Calculated properties

When orthorhombic Y₂GaSi (Amm2, orthorhombic) is calculated with DFT-r2SCAN, the formation energy is -0.86 eV/atom.

We ran r2SCAN+rVV10 on NaCd2AlSe4 (I-42m) and found that its formation energy is -0.95 eV/atom.

When tetragonal HfNb₂Mo (P4/mmm, tetragonal) is calculated with DFT-r2SCAN, the formation energy is -0.02 eV/atom.

We ran r2SCAN+U on triclinic V₃Mo(PO₄)₆ (P1, triclinic) and found that its formation energy is -2.38 eV/atom.

When monoclinic Mg₃Ir₂H₁₂ (Cm, monoclinic) is calculated with DFT-r2SCAN, the formation energy is -0.40 eV/atom.

When Ba5LaSi6 (Pnma) is calculated with DFT-r2SCAN, the formation energy is -0.58 eV/atom.

When monoclinic YMg₁₄Co (Pm, monoclinic) is calculated with DFT-r2SCAN, the formation energy is 0.05 eV/atom.

When hexagonal Ca₂Zn₆Sn₃ (P6̄2m, hexagonal) is calculated with DFT-r2SCAN, the formation energy is -0.28 eV/atom.

When double perovskite La₂ZnPtO₆ is calculated with DFT-r2SCAN, the formation energy is -2.46 eV/atom.

We ran DFT-r2SCAN on tetragonal SrNiAuGa₂ (P4/nmm, tetragonal) and found that its formation energy is -0.53 eV/atom.

When orthorhombic Ti₆IrZn₅ (Cmmm, orthorhombic) is calculated with DFT-r2SCAN, the formation energy is -0.35 eV/atom.

When orthorhombic Mg₂Pd₃Au₃ (Pmmm, orthorhombic) is calculated with DFT-r2SCAN, the formation energy is -0.55 eV/atom.